Task: estimate the r2SCAN+D3(BJ) result for a neutral Mg-site vacancy in AuMgF₅ (space group P-1) (28-atom cell).
Answer: net spin moment of the cell 2 μB and largest spin moment on one atom 0.470 μB

Q: What does DFT-HSE06 give for IrCuS₂ (001) (space group C2/m) (12.2 Å film)?
A: The calculated band gap is 1.25 eV.

Task: estimate the AM05 result for Ni₆PtFe₇ (space group P4/mmm).
Answer: density of states within about 0.4 eV of the Fermi level 0.821 states/eV per atom, spin polarisation near the Fermi level -40.51 % and largest spin moment on one atom 2.608 μB

Task: estimate the DFT-PBEsol result for the (10-10) surface of Pt2Ga2Al (space group P-3m1) (11.0 Å film).
Answer: density of states within about 0.2 eV of the Fermi level 0.332 states/eV per atom

Q: What does DFT-PBEsol give for Zn substituting for Al in CuAlCl4 (space group I-4) (1 in 5)?
A: The lattice constant a is 5.625 Å, the lattice constant c is 9.563 Å, the mean distance from the doped site to its 4 nearest neighbours is 2.261 Å and the change in volume per atom is 2.312 %.

Q: What does DFT-r2SCAN give for a neutral Te-on-Cd antisite (site 2 of 2) in BeCd2Zn5Te8 (space group R3m) (48-atom cell)?
A: The net spin moment of the cell is 2 μB and the largest spin moment on one atom is 0.681 μB.

Task: estimate the DFT-HSE06 result for zircon-type CrLuO₄ (110) (7.4 Å film) (remark: doubtful: the run may have ended in a false, metastable or unconverged electronic or spin state).
Answer: density of states within about 0.2 eV of the Fermi level 0.273 states/eV per atom

Task: estimate the r2SCAN+SOC result for Pd₃K₂Te₄ (space group Fmmm) (remark: doubtful: it includes the strain energy of another functional's geometry).
Answer: formation energy -0.70 eV per atom

Task: estimate the DFT-PBEsol result for In₂Rh₃Nb (space group P4/mmm).
Answer: density of states within about 0.4 eV of the Fermi level 0.548 states/eV per atom, shear modulus (Hill average) 76.29 GPa, Young's modulus (Hill average) 202.3 GPa, elastic constant C11 287.9 GPa, elastic constant C12 126.3 GPa and elastic constant C13 163.9 GPa

Task: estimate the PBEsol+D3(BJ) result for barium tellurate (001) (space group P2₁/c) (13.5 Å film) (remark: doubtful: it includes the strain energy of another functional's geometry).
Answer: surface energy 0.72 J/m²

Q: What does HSE12+SOC give for BaSO4 (space group Pnma)?
A: The calculated band gap is 8.61 eV.

Task: estimate the DFT-r2SCAN result for Cu₄Pt₃Co (space group P-1).
Answer: magnetic moment 0.27 μB per atom